Calculated properties

| Formula | Space group | Method | Lattice constant a [Å] | b [Å] | Lattice parameter c [Å] | ρ [g/cm3] | ⟨dNN⟩ [Å] | Average spacing between neighboring layers [Å] |
|---|---|---|---|---|---|---|---|---|
| Bi2Sb2S3Se3 | Pmc21 | r2SCAN+D3(BJ) | 3.985 | 11.35 | 11.67 | 6.259 | 2.646 | 5.834 |